First-principles data

r2SCAN meta-GGA gives tetragonal AgHg₂GaS₄ (space group I4̄2m, no. 121) a strongest infrared line wavenumber of 228 1/cm, a band strength A of the most intense IR absorption of 1129 km/mol, a total infrared absorption intensity of 2799 km/mol and a frequency of the highest polar LO mode of 347 1/cm.